- aqueous [RuOF4(H2O)], octahedral, triplet: B3LYP-D4/C-PCM with no outer waters O–H bond length of the H with the most positive partial charge 0.974 Å, ZPVE 96.5 kJ/mol, coordination number of the Ru center 6
- bare (111) face of copper, reaction [C4H9S]* + AlMe2(OiPr) → Me* + [C4H9S]AlMe(OiPr) (AlMe2(OiPr) = isopropoxodimethylaluminium) at a full inhibitor layer of butanethiol (bound by BuSH → C4H9S* + ½ H2; 6.1 per nm²), less one molecule per cell,, in-plane cell area 1.48 nm², pressure of the gas 10 Pa: transition-state theory on rev-vdW-DF2//r2SCAN+rVV10 (remark: not checked against measurements; an unconfirmed saddle; the separated products may be too high; with estimated vibrations) log₁₀ of the net reaction rate per surface site (s⁻¹) at 150 °C, side reactions ignored -6.3, log₁₀ of the net reaction rate per surface site (s⁻¹) at 250 °C, side reactions ignored -5.4, log₁₀ of the net reaction rate per surface site (s⁻¹) at 350 °C, side reactions ignored -4.8
- Ge, substitutional rhodium, -1 charge state, 1 × 10²⁰ defects per cm³, excluding phonon scattering by free carriers: r2SCAN + T-matrix and Boltzmann transport (remark: this method missed its lab check on dopants that give free carriers; rough, as its electronic state depends on the k-points) κL (300 K, defect mass perturbation only) 56.8 W m-1 K-1, κL (300 K, defect IFC perturbation only) 23.7 W m-1 K-1
- gas-phase reaction [Ga(OH)3]2 → 2 Ga(OH)3: CCSD(T)//PBE0-D3(BJ) (remark: not checked against measurements) dissociation enthalpy at 298 K 182.8 kJ/mol
- amorphous gallium-zinc oxide (5:1 Ga:Zn), Ga atom (bonded to 5 O; 2.56 Å from the defect) at interstitial H (charge +1; as a hydroxyl; nearest metals Ga at 2.4 Å, Ga at 2.6 Å, Ga at 2.6 Å, Ga at 2.8 Å and Ga at 3.4 Å): r²SCAN (remark: such values missed their lab check; a learned potential made the glass; includes a lasting rearrangement of the glass; the sign means little, as η is near 1) ⁷¹Ga quadrupole coupling C_Q (eQV_zz/h) 18.2 MHz, EFG asymmetry parameter η 1
- In-Ga-Zn oxide (amorphous, 1:3:6 metal atomic ratio), O atom (neighbours Zn at 2.07 Å (which has 4 O), In at 2.10 Å (5 O), Zn at 2.11 Å (5 O), In at 2.12 Å (4 O); 2.76 Å from the defect) at an O vacancy (charge +1; the missing O was bonded to 3 In and 1 Zn; nearest metals In at 2.3 Å, Zn at 2.5 Å, In at 2.5 Å, In at 2.6 Å and In at 3.0 Å): LAK on r2SCAN geometries (remark: not checked against measurements; a learned potential made the glass; it may ionize in a larger cell; this form is never the stable one in HSE06) contact hyperfine parameter for O-17 -81.0 MHz, ¹⁷O hyperfine coupling Axx (smallest-magnitude principal value) -69.0 MHz, oxygen-17 principal hyperfine parameter A of intermediate magnitude -69.0 MHz, principal ¹⁷O hyperfine coupling constant of largest magnitude -105 MHz
- gaseous GeMe3(NC4H8)⁺, doublet, cation of: trimethyl(pyrrolidino)germane: ωB97X-D3(BJ) Hirshfeld partial charge on germanium 0.49 e, charge per CH3 ligand (Hirshfeld) 0.00 e, Hirshfeld charge on the pyrrolidino ligand 0.51 e, Hirshfeld spin population on the Ge atom 0.02, Hirshfeld spin population of each methyl group bound to the central atom 0.01, Hirshfeld spin population on the pyrrolidino ligand 0.95
- amorphous InGaZnO4, O atom (bonded to 2 In, 1 Ga and 1 Zn; 2.88 Å from the defect) at interstitial H (charge -1; as H on metal; nearest metals Ga at 1.5 Å, Zn at 2.3 Å, Ga at 2.5 Å, Ga at 2.9 Å and Zn at 3.0 Å): HSE06 on r2SCAN geometries (remark: such values missed their lab check; a learned potential made the glass; the structure isn't a minimum in HSE06; usually not the lowest form at this charge) ¹⁷O quadrupolar coupling constant C_Q 3.06 MHz
- a-InGaZnO (In:Ga:Zn = 2:3:1) with one O atom replaced by Cl, O site originally coordinated by two Ga (1.94, 2.06 Å) and two In (2.23, 2.37 Å), Fermi level at the CBM, relative to ½Cl2 and ½O2: r²SCAN (remark: a learned potential made the glass; not checked against measurements; one site in one model) charged-state formation energy (q = +1) 1.73 eV
- Ru(cyclo-C(CHCH3)CHCHCHCH)* → Ru* + cyclo-C(CHCH3)CHCHCHCH* on Ru(10-11): r2SCAN+rVV10//rev-vdW-DF2 (remark: this method puts whole depositions too far uphill) energy change of the surface reaction, each species adsorbed on its own -0.29 eV
- 4-layer stack of BN in Ab Bc Ab Bc stacking, stacking sequence read from the bottom up, capital letters denote anions: optB86b-vdW (remark: not checked against measurements) valence-band maximum (VBM) vs. vacuum above the slab -5.867 eV, conduction band edge with respect to the vacuum level above the slab -1.540 eV
- H atom elimination from CH2I upon gas-phase electron capture to leave the CHI⁻ anion: PBE0-D3(BJ)//ωB97X-D3(BJ) (remark: not checked against measurements) Eth (thermochemical, 0 K) 2.71 eV
- Ge-substituted NiAl(100) (Al-terminated, one Al → Ge, site depth 5.7 Å): rev-vdW-DF2 (remark: this method missed its lab check on pure metals; the clean slab may be magnetic) substitution energy of Ge for Al relative to bulk Ge and bulk Al 1.10 eV
- Al9Co2 (P21/c, #14), r2SCAN-optimized geometry with lattice parameters a < b < c: HSE06 + Boltzmann transport with a constant mean free path (remark: not checked against measurements) orbital MR (B ⊥ I, Bλ = 100 T nm, three-axis average) 3.0 %, orbital MR (B ⊥ I, Bλ = 1000 T nm, three-axis average) 64 %, longitudinal orbital magnetoresistance Δρ/ρ at Bℓ = 100 T nm, averaged over three axes 1.5 %, longitudinal orbital magnetoresistance Δρ/ρ at Bℓ = 1000 T nm, averaged over three axes 29 %
- GaAs, oxygen interstitial defect, charge -2, atom: O with 4 Ga at 2.06 Å, part of the defect: HSE06 ΔSCF on r2SCAN geometries (remark: such values missed their lab check; one k-point can split like atoms by about 0.3 eV) O 1s core-level binding energy shift relative to substitutional O on the As site in charge state +1 -2.46 eV
- free-standing (111) slab of monoclinic (P21/c) HfO2 with 5 cation layers, double-sided HF adsorption, 4 per side per 49 Å² cell: r2SCAN+rVV10 (remark: not checked against measurements) bond length averaged over cation layer 1 as counted from each of the two surfaces 2.098 Å, bond length averaged over cation layer 2 as counted from each of the two surfaces 2.126 Å, bond length averaged over cation layer 3 as counted from each of the two surfaces 2.126 Å
- reaction MoH2Cp2* → MoH2(Cp)* + (Cp)* on Mo(110) precovered with 11.4 H per nm², periodic surface cell of 1.75 square nanometres: optB88-vdW//rev-vdW-DF2 (remark: the same calculation in rev-vdW-DF2 missed its lab check on clean surfaces' barriers; the clean surface was searched harder than the layer; the clean surface's value is doubtful) ΔETS relative to the clean surface (gas-phase reference for both) 0.95 eV
- gas-phase dissociation InMe2(nPr) → InMe(nPr) + CH3: ωB97M-V//ωB97X-D3(BJ) (remark: not checked against measurements) dissociation energy at 0 K 2.74 eV
- 2H-MoS2, complex of oxygen substituting for sulfur and oxygen substituting for sulfur, 2H polytype, at the measured lattice, charge 0, atom: O with 3 Mo at 2.06 Å and 1 O at 2.35 Å, part of the defect: r2SCAN ΔSCF (remark: such values missed their lab check) O 1s core-level binding energy shift relative to substitutional O on the S site in charge state 0 -0.02 eV, initial-state O 1s binding-energy shift with respect to the O_S defect with charge 0 -0.06 eV, final-state relaxation contribution to the O 1s BE shift (reference: O on the S sublattice at charge 0) 0.04 eV
- bare α-Al2O3(0001), ordered monolayer of the amine C4H11N (R-NH2 → RNH2*, R = butyl): optB88-vdW on rev-vdW-DF2 geometries (remark: this kind of calculation missed its lab check) packing density with the lowest energy per molecule among 2.56, 3.41 and 5.11 2.56 molecules/nm²
- gas-phase dissociative electron attachment e⁻ + AlCl2(OtBu) → AlCl(OtBu) + Cl⁻: PBE0-D3(BJ)//ωB97X-D3(BJ) (remark: not checked against measurements) Eth (thermochemical, 0 K) 1.38 eV
- In-Ga-Zn oxide (amorphous, 1:1:4 metal atomic ratio), O atom (bonded to 1 In and 3 Zn at 1.94 to 2.14 Å), quenched structure 4, no defects: r²SCAN (remark: such values missed their lab check; a learned potential made the glass) ¹⁷O quadrupolar coupling constant C_Q 3.04 MHz, EFG asymmetry parameter η 0.53
- 4-atom ruthenium cluster on the α-cristobalite SiO2(101) surface functionalized with 4.9 NH2 groups per nm², most stable cluster geometry obtained, surface reaction not included: r2SCAN+rVV10 (remark: this method missed its lab check; may include a change of the surface itself; the surface is metastable, as it has a lower form; the flat form isn't level) ΔE per atom relative to bulk metal 3.45 eV, Eb/n relative to isolated gas-phase atoms (positive = bound) 3.23 eV, splitting energy into 2-atom + 2-atom adsorbed clusters 2.49 eV
- hydrogen interstitial close to the amorphous HfO2/amorphous InGaZnO4 interface, on the a-InGaZnO4 side, 5.8 Å from interface 2, bonds to O: 1 at charge +1, 1 at charge -1: HISS (remark: one site in one model; shallow levels aren't counted) stable charge q between the valence and conduction band edges of a-InGaZnO4 1 e